Calculated properties

Q: What does PBEsol ΔSCF on r2SCAN+rVV10 geometries give for a C atom (bonded to H and 2 C) of intact adsorbed HfCp2Me2 on bare Mo(110) (coverage 0.89 per nm²) (remark: not checked against measurements; partly dissociated, with a bond stretched by over 18%; at best metastable, as a reacted form is lower)?
A: The core-level C 1s binding-energy shift (relative to C bonded to H, 2 C and Hf in gaseous HfCp2Me2, after adding the adsorbate-free surface's work function) is -1.24 eV.

Q: What does RPBE//r2SCAN+rVV10 give for the reaction H2(g) → H* + H* (dissociative adsorption) at the two atoms of one dimer (bare As and bare As) on clean GaAs(001) with the c(4×4)β reconstruction (mid-block dimer, 1.28 nm² periodic cell) (remark: not checked against measurements; other bonds change too)?
A: The E(product) − E(separated reactants) is 1.40 eV.

Task: estimate the rev-vdW-DF2 result for the reaction Ru(dmbd)(CO)3(g) + 3 H2(g) → Ru(s) + 2 C2H4(g) + 3 CO(g) + 2 CH4(g) (dmbd: 2,3-dimethylbutadiene) (remark: this method missed its lab check, putting depositions too far uphill).
Answer: reaction energy without zero-point or thermal corrections 1.76 eV, free energy of reaction, ΔGr, at 200 °C and a partial pressure of 1 bar for each gas -0.50 eV, free energy of reaction, ΔGr, at 300 °C and a partial pressure of 1 bar for each gas -1.00 eV and free energy of reaction, ΔGr, at 400 °C and a partial pressure of 1 bar for each gas -1.48 eV

Task: estimate the DFT-LDA result for a bilayer of α-In2Se3-type Ga2Se3 (fourfold side down) on α-In2Se3-type Ga2Se3 (fourfold side up) in AcBbA CbBaC stacking (sites lettered from the bottom, anions in capitals) (remark: not checked against measurements).
Answer: valence band edge referenced to the upper vacuum level -6.163 eV and CBM vs. vacuum (top surface) -5.382 eV